Computed values

[hybrid DFT (HSE06)] Cu2O (dicopper oxide) (Pn-3m, cubic): calculated band gap = 1.95 eV [measured: band gap = 2.1 eV (direct)]
[DFT-PBE] SiGe11 (P3m1, trigonal), +1.5% uniaxial strain along [11-20]: calculated band gap = 0.00 eV
[LAK] A15 V3Ir: calculated band gap = 0.00 eV [measured: band gap = 0 eV (A15, a metal, no gap)]
[DFT (LDA)] cubic ZrO2 (Fm-3m): calculated band gap = 3.32 eV [measured: band gap = 5.8 eV (cubic fluorite, indirect)]
[vdW-DF-cx] Mo2PtAg (Pmm2, orthorhombic), -3.6% uniaxial strain along [010], other dimensions held: calculated band gap = 0.00 eV
[DFT (LDA)] Sc2TiS4Cl2 (I4/mmm, tetragonal): calculated band gap = 0.81 eV
[GLLB-SC] ScGe2SbTe5 (P3m1, trigonal), +1% biaxial strain in the (0001) plane: calculated band gap = 0.68 eV
[HSE06@PBE] HgZnS2 (P63mc), at 3 GPa: calculated band gap = 1.46 eV
[DFT (r2SCAN)] BN (boron nitride) (Fmm2, orthorhombic): calculated band gap = 3.95 eV [measured: BN (phase not stated): band gap = 6.4 eV (300 K, indirect)]
[DFT-PBEsol] FeB-type zirconium monosilicide, on the lattice of ZrGe: calculated band gap = 0.00 eV [measured: unstrained ZrSi (B27, Pnma): band gap = 0 eV (metallic, no gap)]
[BLYP] Zr2As2S (P63/mmc, hexagonal): calculated band gap = 0.00 eV
[PBEsol+U] Hf3TiO8 (P-43m): calculated band gap = 3.83 eV